Computed values

rev-vdW-DF2 predicts that CH3CO* dissociation to CH3C* + O* at the (10-11) surface of ruthenium (remark: not checked against measurements) has a reaction energy (each species adsorbed separately) of -1.18 eV. transition-state theory on ωB97M-V//r2SCAN+rVV10 gives the reaction [CHO2]* + MoO2Cl2 → Cl* + [CHO2]MoO2Cl* at a full inhibitor layer of HCOOH (bound by HCOOH + OH* → CHO2* + H2O; 4.5 per nm²), less one molecule per cell, on OH-terminated amorphous Al2O3 (7.2 OH nm⁻²) (1.11 nm² supercell, gas pressure 10 Pa) (remark: not checked against measurements; one patch of a glass that a learned potential made; other bonds change too; the slab has a lower form; with estimated vibrations) a log10 of the rate constant of the reaction from the adsorbed state in s⁻¹ (400 °C) of 6.6. harmonic transition-state theory on rev-vdW-DF2 gives HCN(ads) → CH(ads) + N(ads) on RhAl(110) with mixed Al/Rh termination (remark: this method missed its lab check on barriers) a log10 of the forward rate constant in s⁻¹ (200 °C) of -5.8, a log10 of the forward rate constant in s⁻¹ (300 °C) of -2.5, a log10 of the forward rate constant in s⁻¹ (400 °C) of -0.2, a log10 of the backward rate constant in s⁻¹ (300 °C, per site at unit coverages) of 4.0 and a log10 of the reaction probability per collision from the gas (300 °C) of -7.9. HISS + transition-state theory with a kT/h prefactor gives an O vacancy defect near the interface of an amorphous Al2O3 film with a β-Ga2O3(-201) substrate (3.1 Å into the amorphous Al2O3 from interface 1, total charge +1, reaction: H in the O vacancy → the vacancy + H on a nearby anion) (remark: one path at one site in one model; the reactants have a lower arrangement; not checked against measurements) a log10 of the zero-point-corrected forward rate per second (at 125 °C) of -25.9 and a log10 of the zero-point-corrected forward rate per second (at 400 °C) of -9.8. optB88-vdW//rev-vdW-DF2 gives layer of P adatoms on the Si-terminated (111) surface of CoSi2 (A = 1.12 nm²) (remark: not checked against measurements) a mean formation energy per adsorbate (0.9 per nm², against PH3(g) and H2(g)) of -0.59 eV, a mean formation energy per adsorbate (2.7 per nm², against PH3(g) and H2(g)) of -0.67 eV, a mean formation energy per adsorbate (5.4 per nm², against PH3(g) and H2(g)) of -0.73 eV, a mean formation energy per adsorbate (8.1 per nm², against PH3(g) and H2(g)) of -0.68 eV, a mean formation energy per adsorbate (10.8 per nm², against PH3(g) and H2(g)) of -0.56 eV and a mean formation energy per adsorbate (13.5 per nm², against PH3(g) and H2(g)) of -0.48 eV. RPBE on r2SCAN geometries gives vacancy-mediated aluminum diffusion in cubic titanium nitride in Fm-3m, #225 (substitutional on the Ti site, paired with V_Ti) (remark: the same calculation in r2SCAN missed its lab check) an activation energy of diffusion at a fixed vacancy concentration of 3.36 eV. r2SCAN+rVV10 predicts that one CO2 molecule in amorphous SiO2 network (most favorable site in one cell, center to nearest glass atom 3.17 Å before insertion, shortest contact after insertion 3.04 Å for O–O, no thermal motion) (remark: a learned potential made the glass) has a harmonic wavenumber of the guest with the glass held still (highest mode) of 2410 cm-1, a harmonic wavenumber of the guest with the glass held still (2nd highest mode) of 1350 cm-1, a harmonic wavenumber of the guest with the glass held still (3rd highest mode) of 640 cm-1, a harmonic wavenumber of the guest with the glass held still (4th highest mode) of 640 cm-1, a harmonic wavenumber of the guest with the glass held still (5th highest mode) of 110 cm-1 and a harmonic wavenumber of the guest with the glass held still (6th highest mode) of 60 cm-1. DFT (PBEsol) gives rutile TiO2 with 2 Al_Ti and 1 V_O per 16-f.u. cell (most stable configuration found, (001)-oriented film, +2% in-plane biaxial strain, Cm symmetry, axes of the ideal rutile cell, a ≤ b, monodomain, fixed strain, 0 K) (remark: the same calculation in r2SCAN+rVV10 missed its lab check; the rutile cell can't hold a distortion that may lower it; seems to include a switch that may be irreversible; the cell is polar, so this may be a frozen ferroelectric's response; r2SCAN+rVV10 missed a lab check of how strain shifts anatase's soft mode; undoped rutile TiO2 comes out much too soft) a polarization induced by 1 MV/cm (normal to the film, in the softer sense) of 42.84 μC/cm² and an energy density stored at 1 MV/cm (normal to the film, in the softer sense) of 4.19 J/cm³. r2SCAN meta-GGA gives an O atom (neighbours Ga at 1.83 Å (which has 4 O), In at 2.07 Å (5 O), In at 2.17 Å (6 O)) in amorphous In-Ga-Zn oxide (In:Ga:Zn = 3:2:1) (defect-free, quenched sample 1) (remark: not checked against measurements; a learned potential made the glass) an initial-state O 1s binding-energy shift (relative to its element's mean in the defect-free film) of 0.18 eV. HSE06+rVV10 on r2SCAN+rVV10 geometries gives one Ni atom on free-standing monolayer 1H-MoSe2 with a vacancy of one Mo and all its six Se neighbours (remark: the same calculation in r2SCAN+rVV10 missed its lab check; includes a lasting relaxation of the sheet; the empty opening is metastable) a binding energy (at its deepest site, against the free atom, positive if bound) of 4.57 eV and an energy relative to an adatom on the pristine sheet (at its deepest site) of -2.59 eV. ωB97M-V//ωB97X-D3(BJ) predicts that the polar dissociation of an isolated SiF(OH) molecule to Si(OH)⁺ and F⁻ by electron impact (remark: not checked against measurements) has a thermochemical threshold energy at 0 K of 9.68 eV. HISS gives phosphorus at the oxygen position (P_O) in monoclinic IGZO in P2/m, #10 (ordered cation arrangement, O site bonded to 3 In and 1 Zn at 2.12 Å on average, net magnetization 1 μB (q = +4), 0 μB (q = +3)) (remark: it has rearranged away from the named sites; one charge is never the lowest (negative U); an unsure charge correction; this method missed its lab check) a transition level above valence band (+4/+3) of 2.57 eV and a transition level below conduction band (+4/+3) of 1.48 eV. DFT (PBEsol) predicts that the perovskite phase of CaZrO3 (0% biaxially strained (110) film, P-1 structure, pseudo-cubic axes a ≤ b, single-domain fixed-strain response at 0 K) (remark: not checked against measurements) has a mean static permittivity of 43.6, a static permittivity normal to the film of 51.8, a static permittivity along a of 67.0, a static permittivity along b of 32.2 and a static permittivity along c of 31.7. HSE06 hybrid DFT predicts that potassium at an interstitial site (K_i) in B4 zinc oxide (remark: a lower state may be missing; this method missed its lab check) has a highest stable charge of 1 e and a lowest stable charge of 0.00 e. one-shot HSE06 on r2SCAN+rVV10 orbitals and geometries gives an unsupported (112) nanosheet comprising 8 cationic layers of t-HfO2 (P42/nmc) (Miller indices based on a 3.6 × 3.6 × 5.2 Å unit cell, each surface carrying 3 extra O in peroxide form per 36 Å² cell) (remark: not checked against measurements; it may have no barrier to the lower form; only metastable; the k-mesh can miss a band edge) an electron affinity (from the bulk band edge, mean of both faces) of 3.06 eV. scalar-relativistic r2SCAN gives a pair of neutral He and O atoms in vacuum (lowest state identified, negative values mean the oxygen end is negative) a dipole moment (0.05 Å apart) of -0.10 D, a dipole moment (0.07 Å apart) of -0.22 D, a dipole moment (0.1 Å apart) of -0.43 D, a dipole moment (0.125 Å apart) of -0.62 D, a dipole moment (0.15 Å apart) of -0.79 D and a dipole moment (0.2 Å apart) of -1.11 D.